Simulation summary

half-Heusler NbIrGe [F-43m], +1.5% uniaxial strain along [111] by r2SCAN meta-GGA => energy relative to the unstrained cell 3.152 meV/atom, uniaxial stress, positive in tension 3.841 GPa
hexagonal Pt2B [P63/mmc] by SevenNet-0 (machine-learned potential) (remark: doubtful: it relaxed to a cell whose proportions differ from the given one's by over 8%) => volume 13.0 Å³/atom